First-principles data

formula; case; functional; remark; vertical level for charge -1 → -2 above the VBM of monolayer WS₂ [eV]; reorganisation energy released in charge state -2 after vertical charge transition from -1 [eV]; mass-weighted atomic displacement on charge capture or emission, ΔQ (-1/-2) [amu^½ Å]
extra oxygen atom in an interstitial position near the boundary between HfO₂ (amorphous) and WS₂ (monolayer); 3.7 Å deep in the amorphous HfO₂ measured from interface #2, number of Hf bonds 2 for charge 0 e and 4 for charge -2 e; HSE06+D3(BJ); "one site in one model; a metastable level; includes a wider rearrangement of the stack; its depth differs with its charge; this method missed its lab check; includes rebonding"; 2.34; 2.24; 11.0